First-principles data

* Sb2AsS2 (C2/m): rVV10 lowest optical phonon at the zone centre (negative if imaginary) 24.60 cm⁻¹